Computed values

WC run on Hf3Ti2W (Cmmm) (remark: doubtful: the cell and its end members may not have kept one structure) finished: mixing enthalpy with respect to Cmmm Ti5W and Cmmm Hf5W = 39.80 meV per atom